* cubic Mo$_{2}$NbNi (space group Fm$\bar{3}$m): PBE Poisson's ratio (Voigt–Reuss–Hill average) 0.406